First-principles data

## oxygen vacancy (V_O) close to the interface between amorphous SiO2 and amorphous InGaZnO4 (model 2), 0.5 Å into the amorphous SiO2 from interface 2
DFT-HSE06 results
remark: one site in one model; a metastable level; includes a wider rearrangement of the stack; this method missed its lab check
+1/0 trap level above the valence band edge of amorphous InGaZnO4: 2.09 eV

## Fe_Ga-H complex near the a-Al2O3/a-InGaZnO4 interface, 2.3 Å into the amorphous InGaZnO4 from interface 1
HISS results
remark: one site in one model; the same calculation in HSE06 missed its lab check
+2/+1 trap level above the valence band edge of amorphous InGaZnO4: 1.08 eV

## an O vacancy near the interface of amorphous HfO2 on amorphous InGaZnO4, 1.1 Å into the amorphous HfO2 from interface 1
DFT-HSE06 results
remark: one site in one model; one charge is only metastable; a nearby site is lower; a lower state of another sort isn't counted; a lower structure may be missing; this method missed its lab check
+2/+1 trap level above the valence band edge of amorphous InGaZnO4: 3.40 eV